Computed values

With HSE06 on r2SCAN geometries, we obtain for a Zn atom (neighbours O at 1.85, 1.92 and 1.96 Å; nearest metal Zn at 2.73 Å; 2.33 Å from the defect) at an O vacancy holding one H (charge 0; as H on metal; the missing O was bonded to 1 In and 3 Zn; nearest metals Zn at 1.8 Å, Zn at 2.3 Å, Zn at 2.3 Å, In at 3.1 Å and Zn at 3.6 Å) in amorphous In-Ga-Zn oxide (In:Ga:Zn = 2:1:2) (remark: a learned potential made the glass; this form is never the stable one in HSE06) a net s spin on the atom (in its PAW sphere) of 0.009 electrons, a net p spin on the atom (in its PAW sphere) of 0.018 electrons and a net d spin on the atom (in its PAW sphere) of 0.012 electrons.
With r2SCAN, we obtain for interstitial Au in amorphous Ti35Al15N50 (relaxed from the largest voids, mean over sites) (remark: this method missed its lab check; a learned potential made the glass; other atoms move most in some hops; the glass settled further at some sites; single hops understate the barrier to diffusion) a barrier of the easiest single hop of 2.50 eV and a solution energy at the easiest hop's saddle (against bulk Au) of 3.48 eV.
With rev-vdW-DF2, we obtain for the band of the C-H stretch of CH3 bonded to N (the 3rd highest in wavenumber of 3 such; one mode per cell) at the reacting site before the step NMe2* + H* → HNMe2 (earlier: HNMe2 dissociates at a bond to H) on bare Ir(111) surface (1.0 nm² cell) (remark: such values missed their lab check in r2SCAN+rVV10) a harmonic wavenumber of 2763 cm-1.
With r2SCAN on r2SCAN+rVV10 geometries, we obtain for a free-standing (001) film of 6 cation layers cut from tetragonal (P42/nmc) HfO2 (indexed on a 3.6 × 3.6 × 5.2 Å cell, with 1 NH3 taken up on each face per 25 Å² cell) (remark: not checked against measurements; the film left that phase as it relaxed, and what it became depends on the search) an excess energy per surface area (mean of both faces, relative to the crystal and free NH3 at 0 K) of 0.426 J/m².
Calculations on a lone Mn ad-atom on Mo(211) with r2SCAN+rVV10 (remark: this method missed its lab check on barriers; the slab's magnetism may be an artefact) yield a hopping diffusion barrier in the easiest direction of 0.329 eV and a hopping diffusion barrier in the second easiest direction of 1.438 eV.
Calculations on diffusion of the pair of substitutional S and a vacancy on Si sites along the coincidence interface of tetragonal MoSi2(110) with Ti(0001) (matched at 4:9 surface cells, rotated by 0.1°, Ti strained by 2.8% and 2.5%) with RPBE (remark: the same calculation in r2SCAN missed its lab check; an idealized interface) yield a migration barrier (along [-111]) of 3.17 eV, a migration barrier (in the plane, perpendicular to [-111]) of 3.17 eV, a migration barrier in the easiest direction minus the bulk's of 2.12 eV and a migration barrier in the easiest direction minus the bulk's, plus the segregation energy of -0.04 eV.
With HSE06 on r2SCAN geometries, we obtain for a Zn atom (bonded to 4 O; 3.93 Å from the defect) at interstitial H (charge -1; as a hydroxyl; nearest metals Ga at 2.5 Å, In at 2.7 Å, In at 3.0 Å, Ga at 3.1 Å and Zn at 3.1 Å) in non-crystalline In–Ga–Zn oxide with [In]:[Ga]:[Zn] = 1:2:1 (remark: such values missed their lab check; a learned potential made the glass; it may ionize in a larger cell; metals trap two of the electrons, and in HSE06 such forms are almost never as stable as charge +1; the sign means little, as η is near 1) a quadrupole coupling C_Q of ⁶⁷Zn of -20.4 MHz.
Calculations on interstitial Rh in amorphous TeO2 (charge +3, Fermi level at mid-gap, mean over cells' lowest sites) with r2SCAN (remark: not checked against measurements; a learned potential made the glass) yield a solution energy (against bulk Rh) of 1.70 eV and a solution energy (against a free Rh atom) of -3.71 eV.
Calculations on the second transition state in the aqueous cleavage of the Sc-N bond of ScF2(H2O)-NHSc(OH)2(H2O) (a cluster model of ScN) by F⁻ (3 further explicit waters, etchant at 1 mol/L, a path on which the metal first binds the new group; at this point: Sc-N breaks and H transfer) with B3LYP-D4/C-PCM yield a Sc-N distance (bond to the leaving group) of 2.823 Å and a magnitude of the imaginary frequency of 139 cm-1.
With harmonic transition-state theory on rev-vdW-DF2, we obtain for the reaction Al(CH2CHCH2)(N(CH3)2)* → Al(N(CH3)2)* + CH2CHCH2* on Al-terminated NiAl(100) (remark: this method missed its lab check on barriers) a log10 of the forward rate constant in s⁻¹ (200 °C) of 4.8, a log10 of the forward rate constant in s⁻¹ (300 °C) of 6.2, a log10 of the forward rate constant in s⁻¹ (400 °C) of 7.2 and a log10 of the backward rate constant in s⁻¹ (300 °C, per site at unit coverages) of 2.4.
With HSE06, we obtain for the Cr interstitial (Cr_{i}) in orthorhombic Sb2Se3 (remark: a lower state may be missing; a charge may not be stable; a further charge may be stable; this method missed its lab check) a lowest stable charge of -4 e.
With rev-vdW-DF2, we obtain for Al(CH3)3 on Al/Sc-terminated Al3Sc(111) with preadsorbed Cp (3.0 nm⁻²) (2.03 nm² cell) (remark: the surface itself rearranges; may include a further rebuilding of the surface) a net Bader charge on the adsorbate of -0.01 e, a work function change on adsorption of 0.23 eV and a highest harmonic wavenumber of the adsorbate of 3002 cm-1.
With LAK on r2SCAN geometries, we obtain for an In atom (neighbours O at 2.14, 2.16, 2.20, 2.23 and 2.25 Å; H at 1.90 Å; nearest metal Zn at 3.00 Å; 1.9 Å from the defect) at an O vacancy holding one H (charge +1; as H on metal; the missing O was bonded to 2 In and 2 Zn; nearest metals Zn at 1.9 Å, In at 2.0 Å, Zn at 2.3 Å, In at 2.4 Å and Zn at 3.3 Å) in amorphous In-Zn-O with In:Zn = 1:2 (remark: such values missed their lab check, which had only other elements; a learned potential made the glass) a quadrupole coupling C_Q of ¹¹⁵In of -69 MHz and a field-gradient asymmetry η of 0.64.
With rev-vdW-DF2, we obtain for an ordered monolayer of the phosphonic acid C12H24F3O3P (R-PO(OH)2 → RPO3H* + ½ H2, R = 12,12,12-trifluorododecyl) on pristine Ta(110) (3.72 molecules per nm², 2 per cell) (remark: this kind of calculation missed its lab check; such tilts were far too large) a mean tilt of the tails from the surface normal of 47.5 degrees.
Calculations on the second transition state in the aqueous oxidation of the Ge-Si bond of Ge(OH)3-SiH3 (a cluster model of SiGe) by ClO⁻ (3 further explicit waters, etchant at 1 mol/L, multistep oxidation; at this point: Ge-O forms, Ge-Si breaks and O-Cl breaks) with ωB97M-V/SMD//B3LYP-D4 yield a Ge-Si Wiberg bond order (bond to the leaving group) of 0.86, an intrinsic atomic orbital charge on the central Ge of 1.28 e, an intrinsic atomic orbital charge on the leaving Si of 0.49 e and a Ge-O Wiberg bond order (forming bond) of 0.08.
Calculations on a substitutional S impurity at the O site (S_{O}) in α-Al2O3 (charge +1, spin 1/2, about C2 symmetry, nucleus: O with 4 Al at 1.83 to 1.98 Å, 2.91 Å from the atom with the most spin, mean of 2 alike) with DD-PBE0 on HSE06 geometries (remark: this charge is never the stable one) yield an isotropic ¹⁷O hyperfine coupling a of -2.63 MHz, an axial ¹⁷O hyperfine coupling b (A∥ = a + 2b) of -2.17 MHz and a net spin on the atom (in its Voronoi cell) of 0.011 electrons.
With HSE06 on r2SCAN+rVV10 geometries, we obtain for Al0.67Sc0.33N in the NaCl (B1) structure containing 4.17% magnesium and 4.17% silicon on the metal sites (stress-free, one quasi-random Al28Sc16Si2Mg2N48 cell) (remark: this method missed its lab check) a theoretical band gap (counting any defect levels) of 2.53 eV.
With r2SCAN molecular dynamics, we obtain for the recoil ejection of Ru from the surface of initially clean Ru(0001) surface with O at a coverage of 1.3 × 10¹⁴ cm⁻² (kick along the outward normal to the Ru atom, which has 9 Ru-Ru and 1 Ru-O bonds to the surface and lies 1.09 Å below the highest atom, 0.76 nm² cell at 0 K) (remark: not checked against measurements) an outward kinetic energy left to the Ru once it has escaped (estimated after a recoil of 9.393 eV) of 0.39 eV and an outward kinetic energy left to the Ru once it has escaped (estimated after a recoil of 12.03 eV) of 3.16 eV.
With r2SCAN on r2SCAN+rVV10 geometries, we obtain for a freestanding (10-10)-oriented α-Ga2O3 (corundum structure, R-3c) film 10 cation layers thick (indexed on a 5.0 × 5.0 × 13.4 Å cell, with 7 H2O taken up on each face per 67 Å² cell) (remark: the same calculation in r2SCAN+rVV10 missed its lab check) a surface energy (mean of both faces, relative to the crystal and free H2O at 0 K) of -0.48 J/m2 and an energy change from the bare film (per H2O taken up, negative if favorable) of -1.347 eV.
With r2SCAN, we obtain for C on O's site next to Y on Hf's site in HfZrO4 (space group Pc) (polar orthorhombic phase, Hf and Zr in alternate (001) planes, charge -1, on the O site with 2 Hf at 2.12 to 2.24 Å and 2 Zr at 2.15 to 2.26 Å) (remark: such values missed their lab check, which had only other elements) an initial-state Zr 3d binding-energy shift from the perfect crystal (one atom 2.6 Å from the defect's centre) of -1.03 eV, an initial-state Zr 3d binding-energy shift from the perfect crystal (one atom 2.9 Å from the defect's centre) of -0.51 eV and an initial-state Zr 3d binding-energy shift from the perfect crystal (one atom 5.0 Å from the defect's centre) of 0.45 eV.
With LAK on r2SCAN geometries, we obtain for a Zn atom (neighbours O at 1.85, 1.95 and 2.01 Å; nearest metal In at 2.99 Å; 2.25 Å from the defect) at an O vacancy with one H 3.1 Å away (charge 0; as H on metal; the missing O was bonded to 1 In, 1 Ga and 1 Zn; the metals nearest to the vacant site are In at 1.7 Å, Zn at 2.2 Å, Zn at 3.2 Å, In at 3.4 Å and Ga at 3.4 Å) in a-InGaZnO4 (low density, 4.75 g/cc) (remark: a learned potential made the glass; this form is never the stable one in HSE06) a net s spin on the atom (in its PAW sphere) of 0.001 electrons, a net p spin on the atom (in its PAW sphere) of 0.003 electrons and a net d spin on the atom (in its PAW sphere) of 0.006 electrons.
Calculations on a lone Ga ad-atom on Cu(100) with transition-state theory on PBEsol with r2SCAN+rVV10's prefactor (remark: the same calculation in r2SCAN+rVV10 missed its lab check on barriers; the prefactor is assumed, and may be tenfold off) yield a rate per path of exchange with a surface atom (25 °C) of 0.13 s⁻¹, a rate per path of exchange with a surface atom (100 °C) of 68 s⁻¹, a rate per path of exchange with a surface atom (250 °C) of 84000 s⁻¹ and a rate per path of exchange with a surface atom (400 °C) of 4.4e+06 s⁻¹.
Calculations on the reaction O-InEt2* + H2O → O-InEt(OH)* + C2H6 (co-reactant's ligand exchange; following O-H* + InEt3 → O-InEt2* + C2H6; the grafted In is bonded to one O and one OH of the surface) on SiO2(101) (α-cristobalite, 4.9 single silanols/nm²) (1.63 nm² cell) with HSE06-D3(BJ)//r2SCAN+rVV10 yield a theoretical gap of the thin slab with its surface states (before the step) of 5.28 eV, a highest occupied level of the slab (before the step, relative to vacuum) of -6.46 eV, a lowest unoccupied level of the slab (before the step, relative to vacuum) of -1.17 eV, a theoretical gap of the thin slab with its surface states (at the transition state) of 5.80 eV, a theoretical gap of the thin slab with its surface states (after the step, with any gaseous product gone) of 5.84 eV and a highest occupied level of the slab (after the step, with any gaseous product gone, relative to vacuum) of -7.70 eV.
Calculations on oxygen vacancy (V_O) in the vicinity of the HfO2/GaN(0001) interface (3.5 Å into the amorphous HfO2 from interface 2, the N face, (000-1), of GaN against HfO2, at a site bonded to 4 Hf) with HSE06 (remark: one site in one model; one charge is only metastable; this method missed its lab check) yield a transition level above valence band of GaN (+1/0) of 3.30 eV, a transition level below conduction band of GaN (+1/0) of -0.09 eV, a transition level above valence band of amorphous HfO2 (+1/0) of 4.16 eV and a transition level below conduction band of amorphous HfO2 (+1/0) of 1.40 eV.